Simulation summary

1. orthorhombic intermetallic Pt₂CuIn [Pmmm]: LDA (VWN) (remark: doubtful: it includes the strain energy of another functional's geometry) energy per atom referenced to the I4/mmm structure 44.62 meV atom⁻¹
2. NiCu3 [Cmmm]: LDA (remark: doubtful: it includes the strain energy of another functional's geometry) energy per atom referenced to the I4/mmm structure -4.65 meV atom⁻¹
3. MoNi3 [Pmmm]: RPA@r²SCAN energy per atom referenced to the I4/mmm structure 47.73 meV atom⁻¹
4. orthorhombic intermetallic RuIr₃ [Cmmm]: HSE06 (remark: doubtful: it includes the strain energy of another functional's geometry) energy per atom referenced to the I4/mmm structure 6.71 meV atom⁻¹
5. hcp In [P63/mmc], started as Cmcm: HSE06 (remark: doubtful: it includes the strain energy of another functional's geometry) energy per atom referenced to the I4/mmm structure 5.16 meV atom⁻¹
6. monoclinic barium magnesium antimonide BaMg₂Sb₂ [C2/c]: revTPSS (remark: doubtful: it includes the strain energy of another functional's geometry) energy per atom referenced to the I4/mmm structure 60.44 meV atom⁻¹
7. orthorhombic intermetallic TaPt₂ [Immm]: PBEsol+SOC (remark: doubtful: it includes the strain energy of another functional's geometry) energy per atom referenced to the I4/mmm structure -20.89 meV atom⁻¹
8. BaMg2As2 [Fddd]: PBEsol energy per atom referenced to the I4/mmm structure 41.26 meV atom⁻¹